{"formula": "clean monoclinic HfO₂(001) slab", "case": "O atom (in ClMoO2; bonded to Mo) of reacted MoO2Cl2 (split into ClMoO2 (on Hf and O) and Cl (on Hf)), adsorption density 0.95 nm⁻²", "xc": "r2SCAN ΔSCF on r2SCAN+rVV10 geometries", "remark": "its lab check passed, but had no case like this; the surface is metastable, as it has a lower form; other products may be lower", "O 1s binding energy (referenced to the vacuum level of the adsorbate-free surface, calibrated to one measured line) [eV]": 536.38, "ΔEB(O 1s) relative to the substrate line [eV]": 0.33, "O 1s initial-state shift vs. the substrate line [eV]": 0.63, "final-state term of ΔEB(O 1s) relative to the substrate peak [eV]": -0.30}
{"formula": "α-cristobalite SiO2(101) with 4.9 single silanols per nm²", "case": "surface O atom (bonded to H and Si, and to In of the adsorbate; donating an H bond to O; 0.2 Å below the adsorbate-free surface's top heavy atom) beside intact adsorbed InMe3, coverage 0.61 per nm²", "xc": "HSE06 ΔSCF on r2SCAN+rVV10 geometries", "remark": "its lab check passed, but had no case like this", "O 1s binding energy (referenced to the vacuum level of the adsorbate-free surface, calibrated to one measured line) [eV]": 538.76, "ΔEB(O 1s) relative to the substrate line [eV]": 0.80}
{"formula": "non-crystalline Al₂O₃ carrying 7.2 OH per nm² of surface", "case": "O atom (bonded to O and Al of the surface) of reacted atomic O (turned into HO2 (with OH from the slab, on Al)), adsorption density 0.90 nm⁻²", "xc": "HSE06 ΔSCF on r2SCAN+rVV10 geometries", "remark": "one small patch, and a learned potential made the glass; the surface is metastable, as it has a lower form; other products may be lower; less sure, as electrons probably drifted into a level that the hole pulls down", "O 1s binding energy (referenced to the vacuum level of the adsorbate-free surface, calibrated to one measured line) [eV]": 537.39, "ΔEB(O 1s) relative to the substrate line [eV]": 1.39}
{"formula": "bare cubic TaN(100), distorted", "case": "O atom (bonded to Mo, and to Ta of the surface; one of 2 alike) of intact adsorbed MoO2Cl2, coverage 0.65 per nm²", "xc": "PBEsol ΔSCF on r2SCAN+rVV10 geometries", "remark": "its lab check passed, but had no case like this; the thin slab distorts; the surface is metastable, as it has a lower form; the slab is probably too thin, so it may be 0.4 eV off", "O 1s core-electron binding energy (CEBE) from EF on a scale anchored to one measured line [eV]": 530.28}